Calculated properties

Compound & Space group & Method & Remark & Energy of mixing from V and Cr in the Im-3m structure [meV/atom] \\
\hline
CrV & Pm$\bar{3}$m & AM05 & doubtful & -77.53 \\
V3Cr & Fm-3m & PBEsol & doubtful & -33.98 \\